Calculated properties

1. Ga3PdRu2 in P4/mmm, tetragonal: r2SCAN mean Bader atomic volume of ruthenium 16.3 Å3, mean Bader atomic volume of palladium 16.8 Å3, mean Bader atomic volume of gallium 11.2 Å3
2. SrMn3As3O12 in Imma, orthorhombic: r²SCAN+U mean Bader atomic volume of strontium 18.0 Å3, mean Bader atomic volume of manganese 9.4 Å3, mean Bader atomic volume of arsenic 7.7 Å3, mean Bader atomic volume of oxygen 15.2 Å3
3. PdEuSbO6 in P-31c, trigonal: r2SCAN mean Bader atomic volume of europium 15.8 Å3, mean Bader atomic volume of palladium 10.8 Å3, mean Bader atomic volume of antimony 9.0 Å3, mean Bader atomic volume of oxygen 13.7 Å3
4. L12 FeNi3 in Pm-3m: r2SCAN mean Bader atomic volume of iron 10.1 Å3, mean Bader atomic volume of nickel 11.1 Å3
5. Zr6PdAu5 in C2/m: r2SCAN mean Bader atomic volume of zirconium 15.0 Å3, mean Bader atomic volume of palladium 22.1 Å3, mean Bader atomic volume of gold 24.4 Å3
6. CuCaBa3 in Pm-3m, cubic: r2SCAN mean Bader atomic volume of barium 43.5 Å3, mean Bader atomic volume of calcium 88.2 Å3, mean Bader atomic volume of copper 41.2 Å3
7. Ga4Ca in C2/m, monoclinic: r2SCAN mean Bader atomic volume of calcium 14.9 Å3, mean Bader atomic volume of gallium 21.1 Å3
8. InMg2Ba3 in Cmmm, orthorhombic: r2SCAN mean Bader atomic volume of barium 34.7 Å3, mean Bader atomic volume of magnesium 44.3 Å3, mean Bader atomic volume of indium 51.3 Å3
9. Ba2Sr5Bi3O2 in I4/mmm: r²SCAN+rVV10 mean Bader atomic volume of barium 33.5 Å3, mean Bader atomic volume of strontium 20.0 Å3, mean Bader atomic volume of bismuth 57.1 Å3, mean Bader atomic volume of oxygen 17.9 Å3
10. InAg2BS4 in I-4, tetragonal: r2SCAN mean Bader atomic volume of silver 21.4 Å3, mean Bader atomic volume of indium 18.4 Å3, mean Bader atomic volume of boron 3.9 Å3, mean Bader atomic volume of sulfur 24.2 Å3
11. C9H9Br2CuN2 in C2/m, monoclinic: r²SCAN+rVV10 mean Bader atomic volume of nitrogen 13.7 Å3, mean Bader atomic volume of hydrogen 5.9 Å3, mean Bader atomic volume of copper 14.4 Å3, mean Bader atomic volume of carbon 9.6 Å3, mean Bader atomic volume of bromine 36.0 Å3
12. MgTl2GeCl6 in R-3, rhombohedral: r²SCAN+rVV10 mean Bader atomic volume of thallium 31.1 Å3, mean Bader atomic volume of magnesium 5.4 Å3, mean Bader atomic volume of germanium 15.4 Å3, mean Bader atomic volume of chlorine 29.1 Å3
13. Ir2BaGeP in I4mm, tetragonal: r2SCAN mean Bader atomic volume of barium 26.2 Å3, mean Bader atomic volume of iridium 20.1 Å3, mean Bader atomic volume of germanium 20.3 Å3, mean Bader atomic volume of phosphorus 18.1 Å3
14. PbPdH2F8 in C2/m: r²SCAN+rVV10 mean Bader atomic volume of lead 22.6 Å3, mean Bader atomic volume of palladium 10.4 Å3, mean Bader atomic volume of hydrogen 0.8 Å3, mean Bader atomic volume of fluorine 14.2 Å3
15. C21H30AgF6Sb in R3, rhombohedral: r²SCAN+rVV10 mean Bader atomic volume of silver 18.0 Å3, mean Bader atomic volume of carbon 8.7 Å3, mean Bader atomic volume of antimony 8.2 Å3, mean Bader atomic volume of hydrogen 6.6 Å3, mean Bader atomic volume of fluorine 16.5 Å3
16. BeCs4Sb2 in R-3m, rhombohedral: r²SCAN+rVV10 mean Bader atomic volume of cesium 44.1 Å3, mean Bader atomic volume of beryllium 6.1 Å3, mean Bader atomic volume of antimony 70.3 Å3
17. Al4PtPd3Ca2 in P-4m2, tetragonal: r2SCAN mean Bader atomic volume of calcium 13.8 Å3, mean Bader atomic volume of palladium 31.1 Å3, mean Bader atomic volume of platinum 30.2 Å3, mean Bader atomic volume of aluminum 9.4 Å3
18. BaZn2Al3 in P6/mmm: r2SCAN mean Bader atomic volume of barium 25.8 Å3, mean Bader atomic volume of zinc 21.0 Å3, mean Bader atomic volume of aluminum 18.9 Å3
19. cadmium hypophosphite in C2/c, monoclinic: r²SCAN+rVV10 mean Bader atomic volume of cadmium 14.7 Å3, mean Bader atomic volume of hydrogen 9.7 Å3, mean Bader atomic volume of phosphorus 4.8 Å3, mean Bader atomic volume of oxygen 16.4 Å3
20. MoV2B2 in P4/mbm, tetragonal: r2SCAN mean Bader atomic volume of vanadium 8.8 Å3, mean Bader atomic volume of molybdenum 14.4 Å3, mean Bader atomic volume of boron 9.9 Å3
21. CaTaIr in P4/nmm: r2SCAN mean Bader atomic volume of calcium 15.9 Å3, mean Bader atomic volume of tantalum 16.7 Å3, mean Bader atomic volume of iridium 37.8 Å3
22. TlS2IO8 in C2/m: r2SCAN mean Bader atomic volume of thallium 30.0 Å3, mean Bader atomic volume of sulfur 3.8 Å3, mean Bader atomic volume of iodine 25.9 Å3, mean Bader atomic volume of oxygen 16.8 Å3
23. 2H-tungsten disulfide: r²SCAN+rVV10 mean Bader atomic volume of tungsten 12.7 Å3, mean Bader atomic volume of sulfur 21.2 Å3
24. Ga2Pd4LaCa2 in C2/m, monoclinic: r2SCAN mean Bader atomic volume of calcium 14.4 Å3, mean Bader atomic volume of lanthanum 23.1 Å3, mean Bader atomic volume of palladium 24.8 Å3, mean Bader atomic volume of gallium 19.9 Å3
25. chromium dihydride in I4/mmm, tetragonal: r2SCAN mean Bader atomic volume of chromium 10.0 Å3, mean Bader atomic volume of hydrogen 5.1 Å3
26. C10H12O3 in P-1, triclinic: r²SCAN+rVV10 mean Bader atomic volume of carbon 9.2 Å3, mean Bader atomic volume of hydrogen 6.0 Å3, mean Bader atomic volume of oxygen 14.8 Å3
27. PtRuNiTa in Pmmm, orthorhombic: r2SCAN mean Bader atomic volume of tantalum 12.1 Å3, mean Bader atomic volume of nickel 11.2 Å3, mean Bader atomic volume of ruthenium 15.2 Å3, mean Bader atomic volume of platinum 17.8 Å3
28. YSc5Zn4 in P4/mmm: r2SCAN mean Bader atomic volume of yttrium 26.3 Å3, mean Bader atomic volume of scandium 15.5 Å3, mean Bader atomic volume of zinc 25.7 Å3
29. ZrKS2F in P21/m, monoclinic: r2SCAN mean Bader atomic volume of potassium 20.7 Å3, mean Bader atomic volume of zirconium 12.0 Å3, mean Bader atomic volume of sulfur 32.7 Å3, mean Bader atomic volume of fluorine 17.0 Å3
30. Li3PrAs2 in P-3m1: r2SCAN mean Bader atomic volume of lithium 3.6 Å3, mean Bader atomic volume of praseodymium 21.6 Å3, mean Bader atomic volume of arsenic 40.1 Å3
31. ScLaS2 in R-3m, rhombohedral: r2SCAN mean Bader atomic volume of lanthanum 22.6 Å3, mean Bader atomic volume of scandium 10.9 Å3, mean Bader atomic volume of sulfur 25.8 Å3
32. Nb8PtS20 in C2/m, monoclinic: r²SCAN+rVV10 mean Bader atomic volume of platinum 18.9 Å3, mean Bader atomic volume of niobium 12.2 Å3, mean Bader atomic volume of sulfur 22.9 Å3